DFT results

Crystal & System & Functional & Remark & Initial-state O 1s binding-energy shift (relative to its element's mean in the defect-free film) [eV] & Initial-state O 1s binding-energy shift (relative to the same atom without the defect) [eV] \\
\hline
amorphous InGaZnO4 (cooled at 270 K/ps) & O atom (bonded to 1 In, 1 Ga and 2 Zn; 3.48 Å from the defect) at interstitial H (charge -1; as a hydroxyl; nearest metals Zn at 2.4 Å, Zn at 2.5 Å, Ga at 2.5 Å, Zn at 2.9 Å and Zn at 3.1 Å) & r²SCAN & not checked against measurements; a learned potential made the glass; metals trap two of the electrons, and in HSE06 such forms are almost never as stable as charge +1; without the cell's charged background, about 0.2 eV higher per unit of positive charge; with the core hole its sign may differ & 0.22 & 0.06 \\